{"formula": "InGaZnO₄ (amorphous)", "case": "O atom (neighbours Ga at 1.93 Å (which has 4 O), Zn at 1.98 Å (5 O), Zn at 2.14 Å (4 O), In at 2.15 Å (6 O)), defect-free, quenched sample 3, 1 eV broadening, energy scale calibrated to ZnO's measured peak", "xc": "LAK with a full core hole on r²SCAN geometries", "remark": "not checked against measurements; a learned potential made the glass", "cross section at the 1st of 3 maxima in the O K-edge NEXAFS spectrum [Mb]": 1.62, "O K-edge XAS peak cross-section (peak 2 of 3) [Mb]": 0.66, "O K-edge XANES intensity at the top of peak 3 of 3 (as a cross section) [Mb]": 0.42}